InSnI3 (Cmcm), Se substituting for I (site 2 of 2), 1 in 18; HSE; theoretical occupied-unoccupied gap: 0.823 eV; net spin magnetization integrated over the cell: 1 Bohr magnetons; largest atomic spin magnetic moment: 0.283 Bohr magnetons
tetragonal Sr8PtBi5 (I-4, no. 82), neutral Pt_Bi defect (site 1 of 2), supercell size: 28 atoms; GGA-PBEsol; D(E) averaged from about 0.4 eV below to about 0.4 eV above E_F: 0.469 states/eV per atom
T′-La2CuO4 (I4/mmm), Mg substituting for Cu, 1 in 5; HISS; D(E) averaged from about 0.4 eV below to about 0.4 eV above E_F: 0.045 states/eV per atom
tetragonal Ag3Al5 (P4mm, no. 99), Pb_Al defect (site 5 of 5), site fraction 1/20; r2SCAN+rVV10; D(E) averaged from about 0.4 eV below to about 0.4 eV above E_F: 0.311 states/eV per atom
orthorhombic SiTe (Cmc21, no. 36), sheet, 2 layers thick; optPBE-vdW; energy of cleavage: 0.3 J/m2
rhombohedral Pd20Te7 (R-3, no. 148); SCAN+rVV10; D(E) averaged from about 0.4 eV below to about 0.4 eV above E_F: 0.418 states/eV per atom
trigonal Ga3Al5N7P (P3m1, no. 156), Si_Al defect (site 2 of 5), site fraction 1/15; GGA-PBEsol; substitution energy E_sub: 2.3 eV
Y2Au4ZnGa3 (C222); GGA-PBEsol; D(E) averaged from about 0.4 eV below to about 0.4 eV above E_F: 0.474 states/eV per atom
orthorhombic Cu2Ga6AsP3Te4 (Fmm2, no. 42); GGA-PBEsol; enthalpy of mixing ΔH_mix from the P-4m2 end members CuGa3As2Te2 and CuGa3P2Te2: 0.902 meV/atom
tetragonal ordered Zr3In0.75Ga0.25 (P4/mmm, no. 123); GGA-PBEsol; D(E) averaged from about 0.4 eV below to about 0.4 eV above E_F: 0.918 states/eV per atom
monoclinic CoNi7Ge4 (Pm, no. 6), Ag_Ni defect (site 2 of 7), site fraction 1/14; BEEF-vdW; D(E) averaged from about 0.4 eV below to about 0.4 eV above E_F: 0.512 states/eV per atom
orthorhombic BaGa2Se4 (Cccm, no. 66), I_Se defect (site 1 of 2), site fraction 1/16; MACE-MPA-0 (machine-learned potential); substitution energy E_sub: 0.9 eV
α-AgGaO2 (R-3m, no. 166), Br_O defect, 25% Br-doped; r²SCAN; cell length a: 3.132 angstrom; lattice parameter c: 20.97 angstrom; mean distance between the dopant and its 4 nearest neighbours: 2.691 angstrom; relative change in volume per atom: 23.39 %
tetragonal LaScRhSi2 (I-4m2, no. 119), (100) surface, slab thickness = 8.3 Å; r²SCAN; surface energy σ: 1.6 J/m2
Zr2Nb2C3 (C2/m), (001) surface, 10.7 Å film; r²SCAN; work function: 3.6 eV
tetragonal V4Ru4Ni5 (I4/m, no. 87), (100) surface, slab thickness = 4.6 Å; HSE; work function: 4.2 eV